When a T-phase (P42/nmc) Hf0.5Zr0.5O2 (100) film with 8 layers of metal ions and vacuum on both sides (indexed on a 3.6 × 3.6 × 5.2 Å cell, Hf and Zr in alternate planes, with 3 × (O replaced by 2 F) on each face per 37 Å² cell) is calculated with PBEsol on r²SCAN+rVV10 geometries (remark: not checked against measurements; it may have no barrier to the lower form; rough, as the bare film leaves this phase; only metastable), the ΔE per O → 2 F exchange vs. the bare slab (HF in, H2O out, negative if favorable) is -1.497 eV.
We ran r²SCAN+rVV10 on a T-phase (P42/nmc) HfO2 (110) film with 6 layers of metal ions and vacuum on both sides (indexed on a 3.6 × 3.6 × 5.2 Å cell, with 1 HF taken up on each face per 26 Å² cell) (remark: not checked against measurements; it may have no barrier to the lower form; the bare film was held to its symmetry; only metastable) and found that its ΔE per adsorbed HF with respect to the clean film (negative when adsorption is favored) is -2.585 eV.
When a slab model of the orthorhombic Pca21 ZrO2 (101) surface (free-standing, 8 cation layers) (polar axis c, with 3 H2O taken up on each face per 37 Å² cell) is calculated with r²SCAN+rVV10 (remark: this method missed its lab check; includes the effect of the field from its faces' net charge; it may have no barrier to the lower form; only metastable), the ΔE per adsorbed H2O with respect to the clean film (negative when adsorption is favored) is -1.577 eV.